First-principles data

compound	case	method	remark	result
3C-SiC:Al (F-43m, 1.56% of Si sites, [Al] = 7.6×10²⁰ cm⁻³)	periodic array of neutral dopants, at the undoped r2SCAN lattice, no spin-orbit coupling	HSE06 on r2SCAN geometries	not checked against measurements	number of free holes per dopant atom 1; calculated intrinsic band gap of the host material 2.223 eV
Si-doped InP (F-43m, 7.3×10²⁰ cm⁻³, 3.7% of P sites substituted)	periodic array of neutral dopants, at the undoped r2SCAN+rVV10 lattice, no spin-orbit coupling	HSE06 on r2SCAN geometries	not checked against measurements	number of free holes per dopant atom 1; calculated intrinsic band gap of the host material 1.401 eV
SiGe (F-43m) with Al on 3.12% of the Si sites (7.3×10²⁰ cm⁻³)	ordered alloy, periodic array of neutral dopants, at the undoped r2SCAN lattice, no spin-orbit coupling	HSE06 on r2SCAN geometries	not checked against measurements	number of free holes per dopant atom 1; calculated intrinsic band gap of the host material 1.091 eV
2H-MoTe2:Nb (P63/mmc, 12.5% Mo-site substitution, [Nb] = 1.6×10²¹ cm⁻³)	bulk layered crystal, periodic array of neutral dopants, at the undoped r2SCAN+rVV10 lattice, no spin-orbit coupling	r2SCAN on r2SCAN+rVV10 geometries	not checked against measurements	number of free holes per dopant atom 1
2H-WSe2:Ta (P63/mmc, 12.5% W-site substitution, [Ta] = 2.0×10²¹ cm⁻³)	bulk layered crystal, periodic array of neutral dopants, at the undoped r2SCAN+rVV10 lattice, no spin-orbit coupling	TASK on r2SCAN+rVV10 geometries	not checked against measurements	number of free holes per dopant atom 1
Ta-substituted 2H-WS2 (P63/mmc, 4.17% of W replaced, N_Ta = 7.7×10²⁰ cm⁻³)	bulk layered crystal, periodic array of neutral dopants, at the undoped r2SCAN+rVV10 lattice, no spin-orbit coupling	LAK on r2SCAN+rVV10 geometries	not checked against measurements	number of free holes per dopant atom 1
GaN (space group P63mc) with 1.39% Be occupancy of the Ga sites (6.1×10²⁰ Be atoms per cm³)	periodic array of neutral dopants, at the undoped r2SCAN lattice, no spin-orbit coupling	r²SCAN	not checked against measurements	number of free holes per dopant atom 1
SiGe (F-43m) with B on 3.7% of the Si sites (8.7×10²⁰ cm⁻³)	ordered alloy, periodic array of neutral dopants, at the undoped r2SCAN lattice, no spin-orbit coupling	TASK on r2SCAN geometries	not checked against measurements	number of free holes per dopant atom 1
Be-doped InP (F-43m, 6.1×10²⁰ cm⁻³, 3.12% of In sites substituted)	periodic array of neutral dopants, at the undoped r2SCAN+rVV10 lattice, no spin-orbit coupling	TASK on r2SCAN geometries	not checked against measurements	number of free holes per dopant atom 1
As-substituted 2H-MoSe2 (P63/mmc, 2.08% of Se replaced, N_As = 6.7×10²⁰ cm⁻³)	bulk layered crystal, periodic array of neutral dopants, at the undoped r2SCAN+rVV10 lattice, no spin-orbit coupling	HSE06 on r2SCAN+rVV10 geometries	not checked against measurements	number of free holes per dopant atom 1; calculated intrinsic band gap of the host material 1.388 eV
Ga-doped SiGe (F-43m, 2.2×10²⁰ cm⁻³, 0.926% of Ge sites substituted)	ordered alloy, periodic array of neutral dopants, at the undoped r2SCAN lattice, no spin-orbit coupling	TASK on r2SCAN geometries	not checked against measurements	number of free holes per dopant atom 1
GaN (P63mc) with Zn on 2.08% of the Ga sites (9.2×10²⁰ cm⁻³)	periodic array of neutral dopants, at the undoped r2SCAN lattice, no spin-orbit coupling	LAK on r2SCAN geometries	not checked against measurements	number of free holes per dopant atom 1